DFT results

compound & case & functional & remark & result \\
\hline
bare W(110) & reaction MoF6 → MoF5* + F* at a full inhibitor layer of aniline (bound by aniline → C6H6N* + ½ H2; 2.7 per nm²), less one molecule per cell,, 1.48 nm² cell, gas at 10 Pa & transition-state theory on r2SCAN+rVV10 & not checked against measurements; an unconfirmed saddle; the product can fall back, so it assumes a further step that takes 1 s; with estimated vibrations & log10(r$_{net}$ / s⁻¹) per site at 250 °C, competing reactions neglected 0.2; log10(r$_{net}$ / s⁻¹) per site at 400 °C, competing reactions neglected 0.2; log10(r$_{net}$ / s⁻¹) per site at 550 °C, competing reactions neglected 0.1 \\
clean Mo(110) & reaction [C8H18O3P]* + MoO2Cl2 → Cl* + [C8H18O3P]MoO2Cl* at a full inhibitor layer of octylphosphonic acid (bound by OctPO3H2 → PC8H18O3* + ½ H2; 5.9 per nm²), surface cell area 1.54 nm², p = 10 Pa & transition-state theory on rev-vdW-DF2//r2SCAN+rVV10 & not checked against measurements; a structure isn't fully relaxed; from a constrained structure, not a true saddle; its electronic state is in doubt; the final products' energy is unknown; with estimated vibrations & log10(r$_{net}$ / s⁻¹) per site at 250 °C, competing reactions neglected -44.1; log10(r$_{net}$ / s⁻¹) per site at 400 °C, competing reactions neglected -34.6; log10(r$_{net}$ / s⁻¹) per site at 550 °C, competing reactions neglected -28.4 \\
distorted bare cubic TaN(100) surface & reaction MoO2Br2 → MoOBr2* + O*, surface cell area 1.54 nm², p = 10 Pa & transition-state theory on rev-vdW-DF2//r2SCAN+rVV10 & this method missed its lab check on sticking probabilities; a higher saddle may lie on the way; a structure isn't fully relaxed; its electronic state is in doubt; other bonds change too; the ideal slab's distortion is peculiar to this cell; the product can fall back, so it assumes a further step that takes 1 s; the product is barely a minimum; the saddle may be that of another motion; with estimated vibrations & log10(r$_{net}$ / s⁻¹) per site at 150 °C, competing reactions neglected -12.7; log10(r$_{net}$ / s⁻¹) per site at 250 °C, competing reactions neglected -10.2; log10(r$_{net}$ / s⁻¹) per site at 350 °C, competing reactions neglected -8.4; log10(r$_{net}$ / s⁻¹) per site at 450 °C, competing reactions neglected -7.2 \\
bare TiN(100) & reaction [C6H6N]* + Mo(CO)6 → [C6H6N]Mo(CO)5* + CO at a full inhibitor layer of aniline (bound by aniline → C6H6N* + ½ H2; 4.5 per nm²), 1.78 nm² cell, gas at 10 Pa & transition-state theory on r2SCAN+rVV10 & not checked against measurements; from a constrained structure, not a true saddle; the final products' energy is unknown; with estimated vibrations & log10(r$_{net}$ / s⁻¹) per site at 150 °C, competing reactions neglected -59.5; log10(r$_{net}$ / s⁻¹) per site at 250 °C, competing reactions neglected -48.5; log10(r$_{net}$ / s⁻¹) per site at 350 °C, competing reactions neglected -41.0 \\
clean, unfunctionalized surface of amorphous Al$_{2}$O$_{3}$ & reaction HfCl4 → HfCl3* + Cl* at a full inhibitor layer of aniline (bound by aniline → C6H6N* + H*; 2.7 per nm²), less one molecule per cell,, surface cell area 1.11 nm², p = 10 Pa & transition-state theory on r2SCAN+rVV10 & not checked against measurements; one patch of a glass that a learned potential made; the product can fall back, so it assumes a further step that takes 1 s; with estimated vibrations & log10(r$_{net}$ / s⁻¹) per site at 150 °C, competing reactions neglected -0.3; log10(r$_{net}$ / s⁻¹) per site at 250 °C, competing reactions neglected -0.1; log10(r$_{net}$ / s⁻¹) per site at 350 °C, competing reactions neglected -0.3 \\
clean Pt(111) & reaction MoCl5 → MoCl4* + Cl* at a full inhibitor layer of butanethiol (bound by BuSH → C4H9S* + ½ H2; 5.4 per nm²), less one molecule per cell,, surface cell area 1.67 nm², p = 10 Pa & transition-state theory on rev-vdW-DF2//r2SCAN+rVV10 & not checked against measurements; from a constrained structure, not a true saddle; the inhibitors move aside, over an unknown barrier; the product can fall back, so it assumes a further step that takes 1 s; with estimated vibrations & log10(r$_{net}$ / s⁻¹) per site at 250 °C, competing reactions neglected -1.4; log10(r$_{net}$ / s⁻¹) per site at 400 °C, competing reactions neglected -4.1; log10(r$_{net}$ / s⁻¹) per site at 550 °C, competing reactions neglected -5.8 \\
amorphous HfO2 with 6.7 OH per nm² & reaction HfCl4 → HfCl3* + Cl* at a full inhibitor layer of dichlorodimethylsilane (bound by SiMe2Cl2 + H* → SiC2H6Cl* + HCl; 3.3 per nm²), 1.19 nm² cell, gas at 10 Pa & transition-state theory on rev-vdW-DF2//r2SCAN+rVV10 & not checked against measurements; an unconfirmed saddle; one patch of a glass that a learned potential made; the product can fall back, so it assumes a further step that takes 1 s; with estimated vibrations & log10(r$_{net}$ / s⁻¹) per site at 150 °C, competing reactions neglected -28.6; log10(r$_{net}$ / s⁻¹) per site at 250 °C, competing reactions neglected -25.8; log10(r$_{net}$ / s⁻¹) per site at 350 °C, competing reactions neglected -23.8 \\
a-SiO$_{2}$ slab with 4.1 surface OH per nm² & reaction O-H* + Ru(tmm)(CO)3 → O-Ru(CO)3(tmm·H)* (Ru(tmm)(CO)3 = tricarbonyl(trimethylenemethane)ruthenium) at a full inhibitor layer of benzoic acid (bound by PhCOOH + OH* → C7H5O2* + H2O; 3.4 per nm²), surface cell area 1.45 nm², p = 10 Pa & transition-state theory on ωB97M-V//r2SCAN+rVV10 & not checked against measurements; from a constrained structure, not a true saddle; one patch of a glass that a learned potential made; other bonds change too; the final products' energy is unknown; the slab has a lower form; with estimated vibrations & log10(r$_{net}$ / s⁻¹) per site at 150 °C, competing reactions neglected -29.6; log10(r$_{net}$ / s⁻¹) per site at 250 °C, competing reactions neglected -24.2; log10(r$_{net}$ / s⁻¹) per site at 350 °C, competing reactions neglected -20.6 \\